Computed values

Ag3Cu (space group I4/mmm), at the lattice parameters of Pd3Cu by HSE06 hybrid DFT => theoretical band gap 0.0 eV